With HSE, we obtain for Al2B4SbAs5 in Cm a theoretical electronic band gap of 0.00 eV.
Calculations on Sc2In2AlN5 in R3m with PET-OMAD-S (machine-learned potential) yield a Hill shear modulus of 120.8 GPa, a VRH Young's modulus of 299.4 GPa, a stiffness matrix element C11 of 370.2 GPa, a stiffness matrix element C12 of 120.2 GPa, a stiffness matrix element C13 of 88.27 GPa and a stiffness matrix element C33 of 391.8 GPa.